compound & system & theory & max. Al restoring force [eV/Å] & upward shift of the aluminum atom where the force is largest [Å] & ejection angle from the surface normal as the Al clears the surface [°] & E$_∥$ of Al as it clears the surface [eV] & substrate kinetic energy as the aluminum atom escapes from the surface [eV] & greatest atomic displacement in the substrate at the instant the recoiling Al escapes [Å] \\
\hline
O/Al(111) at a coverage of 7.3 atoms/nm² & recoil ejection of Al from the surface, single MD trajectory, 7.078 eV outward normal recoil of Al (8 Al-Al, 2 Al-O surface bonds, depth 0.70 Å below the top atom), cell area 0.83 nm², 0 K & r2SCAN molecular dynamics & 2.25 & 2.23 & 28 & 0.12 & 0.63 & 1.03 \\